Simulation summary

According to PBEsol, Fe2Ni3(100) surface [C2/m, #12] (3.6 Å slab) has a mean distance to the nearest neighbour of 2.393 Å, a distance between the film's outermost nuclei of 2.235 Å and a shortest distance between two atoms of 2.379 Å. According to LAK, a Hf_{Nb} center in ordered Ta0.5Nb0.5C [P4/mmm, #123] (1 in every 8 substituted) (remark: doubtful: it includes the strain energy of another functional's geometry) has a substitution energy of -0.92 eV. According to PBE, a neutral Rh-on-Co antisite in RhCoAl2 [P4/mmm] (32-atom cell) has a mean outward shift of the defect site's first shell of neighbours of 0.042 Å and a largest shift of a host atom of 0.042 Å. At the PET-OMat-S (machine-learned potential) level, Ti6Si6C11As [Cm, #8] (near pair) shows an interaction energy of the pair (negative for attraction) of -0.619 eV. At the PBEsol level, ZrTi2C(11-20) surface [P63/mmc, #194] (6.1 Å slab) shows a surface energy of 2.49 J/m². According to WC, Ge2Sc2SeTe4(010) surface [Cm, #8] (8.6 Å slab) (remark: doubtful: it includes the strain energy of another functional's geometry) has a surface energy of 0.32 J/m². According to PBE, a neutral Li_{i} center in Ba2HfZrO6 [P4/mmm, #123] (vs. pure elements, 30 atoms/cell) (remark: doubtful: it includes the strain energy of another functional's geometry) has a formation energy of 2.35 eV. According to SevenNet-l3i5 (machine-learned potential), a Co_{Si} center (site 2 of 5) in CSi5 [P3m1, #156] (1 in every 20 substituted) has a substitution energy of 0.27 eV. At the PBE level, ScInO3 [R3c, #161] shows a hole mass (harmonic mean over directions) of 1.821 m_e. According to PBE, a neutral O vacancy (site 4 of 4) in Ba2LaCu3O7 [Pmmm] (26-atom cell) has a mean outward shift of the defect site's first shell of neighbours of 0.117 Å and a largest shift of a host atom of 0.172 Å. According to PBE, a neutral Vac_{Na} center in NaLaOSe [R3m, #160] (28-atom supercell) (remark: doubtful: the moment doesn't fit the electron count, so bands are partly filled on this k-mesh) has a calculated widest gap near the Fermi level of 2.043 eV and a calculated gap between filled and empty levels of 0.000 eV. According to PBEsol, Ca4CdO5 [Immm, #71] has a mean electron effective mass of 0.44 electron masses. At the PBEsol level, Co2PtAl [Pmmm] shows a volume of 12.2 Å³ per atom. At the LDA level, the (100) surface of Al5PAs4 [I-4m2] (4.0 Å film) shows an electron affinity of 3.73 eV. According to PBE+D3(BJ), LaYTe6 [Amm2] has a formation energy of -1.03 eV per atom. According to PBE+D3, thortveitite-type magnesium diarsenate(110) surface [C2/m, #12] (10.4 Å slab) has an ionization potential of 7.30 eV.